When the reaction Si3H8* → SiH3SiH2* + SiH3* on Si-terminated MnP-type RhSi(011) (axes b < a < c) precovered with 10.1 F per nm² (1.58 nm² cell) is calculated with RPBE//rev-vdW-DF2 (remark: the layer has a lower arrangement that the search missed; the surface itself rearranges; counts from the reactant's rearranged layer; the top may be too high, as its layer is in a higher form than the reactant's; may include a further rebuilding of the surface; only an estimate, as no saddle converged), the saddle-point energy with respect to the gaseous reactant is 2.11 eV.
When the reaction Mo(PhEt)2* → Mo(cyclo[C(CHCH3)CHCHCHCHCH])(PhEt)* + H* on Mo(321) precovered with 7.8 H per nm² (1.67 nm² cell, PhEt: ethylbenzene) is calculated with optB88-vdW//rev-vdW-DF2 (remark: the same calculation in rev-vdW-DF2 missed its lab check on clean surfaces' barriers; any barrier to entering the layer is left out), the saddle-point energy with respect to the gaseous reactant is -3.98 eV.
We ran rev-vdW-DF2 on the reaction Ir(EtCp)(chd)* → Ir(EtCp)* + chd* on Ir(211) precovered with 7.7 CO per nm² (1.82 nm² cell, chd: 1,3-cyclohexadiene) (remark: this method missed its lab check on clean surfaces' barriers; the barrier may be far too high, as the path may not begin at the reactant's lowest pose; the saddle has no imaginary mode on a rigid slab) and found that its saddle-point energy with respect to the gaseous reactant is -0.78 eV.
When the reaction SiH3Cl* → SiH2Cl* + H* on Si-terminated IrSi(011) (axes b < a < c) precovered with 4.4 PF3 per nm² (in-plane cell area 1.57 nm²) is calculated with r2SCAN+rVV10//rev-vdW-DF2 (remark: the same calculation in rev-vdW-DF2 missed its lab check on clean surfaces' barriers; any barrier to entering the layer is left out), the saddle-point energy with respect to the gaseous reactant is -0.27 eV.
We ran r2SCAN+rVV10//rev-vdW-DF2 on SiH4* scission to SiH3* + H* on Si-terminated PtSi (011) (axis convention b < a < c) precovered by 10.1 F nm⁻² (in-plane cell area 1.58 nm²) (remark: the same calculation in rev-vdW-DF2 missed its lab check on clean surfaces' barriers; the layer has a lower arrangement that the search missed; the surface itself rearranges; counts from the reactant's rearranged layer; the top may be too high, as its layer is in a higher form than the reactant's; may include a further rebuilding of the surface; the barrier may be too low, as DFT didn't follow the whole path) and found that its saddle-point energy with respect to the gaseous reactant is 0.68 eV.
When H2O* → OH* + H* on Ru(0001) precovered with 0.6 cymene nm⁻² (1.59 nm² cell, cymene: p-cymene) is calculated with optB88-vdW//rev-vdW-DF2 (remark: the same calculation in rev-vdW-DF2 missed its lab check on clean surfaces' barriers; any barrier to entering the layer is left out), the saddle-point energy with respect to the gaseous reactant is 0.10 eV.
We ran optB88-vdW//rev-vdW-DF2 on the elementary step SiCl2* → SiCl* + Cl* on the Cl-precovered (4.4 per nm²) Si-terminated Mo3Si(110) surface (in-plane cell area 1.35 nm²) (remark: the same calculation in rev-vdW-DF2 missed its lab check on clean surfaces' barriers; any barrier to entering the layer is left out) and found that its saddle-point energy with respect to the gaseous reactant is -2.02 eV.
We ran rev-vdW-DF2 on the reaction Rh(Me-amd)(CO)2* → Rh(Me-amd)(CO)* + CO* on Rh(111) precovered with 11.4 Al per nm² (1.57 nm² cell, Me-amd: N,N'-dimethylacetamidinate) (remark: this method missed its lab check on clean surfaces' barriers; the layer has a lower arrangement that the search missed; the barrier may be far too high, as the path may not begin at the reactant's lowest pose; the surface itself rearranges; the search may have missed a lower arrangement of the layer; only an estimate, as no saddle converged) and found that its saddle-point energy with respect to the gaseous reactant is -3.23 eV.
We ran r2SCAN+rVV10//rev-vdW-DF2 on H loss from adsorbed AlH(CH3)2 to give Al(CH3)2* and H* on the Al/Sc termination of Al3Sc(111) after preadsorption of 8.6 Br atoms nm⁻² (in-plane cell area 1.16 nm²) (remark: the same calculation in rev-vdW-DF2 missed its lab check on clean surfaces' barriers; the saddle has no imaginary mode on a rigid slab; any barrier to entering the layer is left out) and found that its saddle-point energy with respect to the gaseous reactant is -0.93 eV.
When the NiSi2(111) surface reaction SiHCl3* → SiCl3* + H* (Si-terminated slab, 15.6 at./nm² of preadsorbed Si) (in-plane cell area 1.15 nm²) is calculated with RPBE//rev-vdW-DF2, the saddle-point energy with respect to the gaseous reactant is 1.19 eV and the ΔE_TS relative to the clean surface (gas-phase reference for both) is 0.30 eV.
We ran RPBE//rev-vdW-DF2 on the reaction Ti(CH3)Cl3* → Ti(CH3)Cl2* + Cl* on Al-terminated γ-TiAl(110) precovered with 17.5 Al per nm² (in-plane cell area 1.37 nm²) (remark: DFT didn't follow the whole path) and found that its saddle-point energy with respect to the gaseous reactant is 0.38 eV.
We ran rev-vdW-DF2 on the reaction Ti(N(CH3)2)3(Cp)* → Ti(cyclo[CCHCHCHCH])(N(CH3)2)3* + H* on Si-terminated C54-TiSi2(111) precovered with 7.7 CH3 per nm² (in-plane cell area 1.82 nm²) (remark: this method missed its lab check on clean surfaces' barriers; the barrier may be too high, as the path starts above the reactants' lowest state; the surface itself rearranges; the layer rearranges into a higher form than its reference, and a lower one may exist) and found that its saddle-point energy with respect to the gaseous reactant is 2.20 eV.
When Al(N(CH3)2)3* → Al(N(CH3)2)2* + N(CH3)2* on Al/Ni-terminated NiAl(110) with 3.0 CH2CHCH2 nm⁻² preadsorbed (in-plane cell area 1.64 nm²) is calculated with RPBE//rev-vdW-DF2 (remark: the layer rearranges into a higher form than its reference, and a lower one may exist), the saddle-point energy with respect to the gaseous reactant is 1.08 eV and the ΔE_TS relative to the clean surface (gas-phase reference for both) is 1.19 eV.
When the reaction TaCl5* → TaCl4* + Cl* on Si-terminated TaSi2(10-12) precovered with 7.9 Cl per nm² (1.53 nm² cell) is calculated with rev-vdW-DF2 (remark: this method missed its lab check on clean surfaces' barriers; the layer has a lower arrangement that the search missed; the saddle has no imaginary mode on a rigid slab; the surface itself rearranges; counts from the reactant's rearranged layer; the top may be too high, as its layer is in a higher form than the reactant's; may include a further rebuilding of the surface), the saddle-point energy with respect to the gaseous reactant is 1.39 eV.
We ran optB88-vdW//rev-vdW-DF2 on HI_ad → H_ad + I_ad on WSi2(112) (tetragonal, Si termination, preadsorbed O at 14.5 nm⁻²) (in-plane cell area 1.24 nm²) (remark: the same calculation in rev-vdW-DF2 missed its lab check on clean surfaces' barriers; the layer has a lower arrangement that the search missed; the barrier may be too high, as the path starts above the reactants' lowest state; the surface itself rearranges; the layer rearranges into a higher form than its reference, and a lower one may exist; may include a further rebuilding of the surface) and found that its saddle-point energy with respect to the gaseous reactant is 1.71 eV.
When the reaction Al(N(CH3)2)2(Cp)* → Al(N(CH3)2)2* + (Cp)* on Al/Cu-terminated θ-CuAl2(101) is calculated with rev-vdW-DF2 (remark: this method missed its lab check; the saddle has no imaginary mode on a rigid slab), the saddle-point energy with respect to the gaseous reactant is -2.04 eV.
When the reaction Co(tmeda)Cl2* → Co(tmeda)Cl* + Cl* on Co/Si-terminated CoSi(100) precovered with 14.1 Si per nm² (1.56 nm² cell, tmeda: tetramethylethylenediamine) is calculated with rev-vdW-DF2 (remark: this method missed its lab check on clean surfaces' barriers; the surface itself rearranges), the saddle-point energy with respect to the gaseous reactant is -2.16 eV.
When H loss from adsorbed SiH3Cl to give SiH2Cl* and H* on the Ni/Si termination of NiSi(111) after preadsorption of 6.9 Cl atoms nm⁻² (in-plane cell area 1.16 nm²) is calculated with RPBE//rev-vdW-DF2 (remark: any barrier to entering the layer is left out), the saddle-point energy with respect to the gaseous reactant is 1.37 eV.
We ran RPBE//rev-vdW-DF2 on Co(CO)3(NO)* → Co(CO)3* + NO* on CoSi2(111) with Si termination and a N(CH3)2 precoverage of 2.7 per nm² (in-plane cell area 1.12 nm²) (remark: any barrier to entering the layer is left out; DFT didn't follow the whole path) and found that its saddle-point energy with respect to the gaseous reactant is 1.44 eV.
We ran r2SCAN+rVV10//rev-vdW-DF2 on the decomposition of SiH3Cl* to SiH2Cl* + H* over silicon-terminated tetragonal MoSi2(112) with preadsorbed bromine (6.5 atoms/nm²) (in-plane cell area 1.24 nm²) (remark: the same calculation in rev-vdW-DF2 missed its lab check on clean surfaces' barriers; the layer has a lower arrangement that the search missed; the barrier may be too high, as the path starts above the reactants' lowest state; the surface itself rearranges; the layer rearranges into a higher form than its reference, and a lower one may exist) and found that its saddle-point energy with respect to the gaseous reactant is 0.54 eV.
We ran r2SCAN+rVV10//rev-vdW-DF2 on the splitting of AlH(CH3)2* into AlH(CH3)* and CH3* on the aluminum-terminated (110) face of Al3Ti already carrying 10.0 adsorbed chlorine atoms per square nanometer (in-plane cell area 1.4 nm²) (remark: the same calculation in rev-vdW-DF2 missed its lab check on clean surfaces' barriers; the layer has a lower arrangement that the search missed; the surface itself rearranges; may include a further rebuilding of the surface; any barrier to entering the layer is left out; only an estimate, as no saddle converged; the top lies below the separated reactants or products) and found that its saddle-point energy with respect to the gaseous reactant is -0.36 eV.
We ran optB88-vdW//rev-vdW-DF2 on the reaction Al(CH3)2Cl* → Al(CH3)2* + Cl* on Al-terminated RuAl(100) precovered with 6.5 CH3 per nm² (1.07 nm² cell) (remark: the same calculation in rev-vdW-DF2 missed its lab check on clean surfaces' barriers; the saddle has no imaginary mode on a rigid slab; the layer rearranges into a higher form than its reference, and a lower one may exist) and found that its saddle-point energy with respect to the gaseous reactant is 0.59 eV.
We ran RPBE//rev-vdW-DF2 on the elementary step NbBr5* → NbBr4* + Br* on the Si termination of NbSi2(10-12) at 9.8 nm⁻² H precoverage (in-plane cell area 1.53 nm²) (remark: the surface itself rearranges; the layer rearranges into a higher form than its reference, and a lower one may exist) and found that its saddle-point energy with respect to the gaseous reactant is 0.54 eV and its ΔE_TS relative to the clean surface (gas-phase reference for both) is 1.50 eV.